Calculated properties

PBEsol run on orthorhombic VO2 (vanadium(IV) oxide) in Cmcm, (010) surface plane, 10.4 Å slab finished: calculated Eg = 0.0 eV [experimental value: bulk VO2 (monoclinic): band gap = 0.6 eV (semiconducting phase, approximate value)]